Simulation summary

## CaPd2Ga3 (P6/mmm), Zn substituting for Ga, 1 in 18
r2SCAN results
substitution energy: 0.1 eV